Within HSE, an N vacancy near the interface of SiO2 on the polar faces of GaN (1.3 Å into the GaN from interface 1, the Ga face, (0001), of GaN against SiO2, at a site bonded to 4 Ga) (remark: one site in one model; the defect moves or rebonds away from this site; includes a wider rearrangement of the stack; this method missed its lab check; includes rebonding) is found to have an optical (vertical) defect level for charge 0 → -1, referenced to the valence band edge of GaN of 3.84 eV, a reorganization energy in the final charge state, q = 0 → -1 of 0.81 eV, an optical (vertical) defect level for charge -1 → 0, referenced to the valence band edge of GaN of 2.03 eV, a reorganization energy in the final charge state, q = -1 → 0 of 0.99 eV and a mass-weighted displacement ΔQ between charge states 0 and -1 of 3.6 amu^½ Å.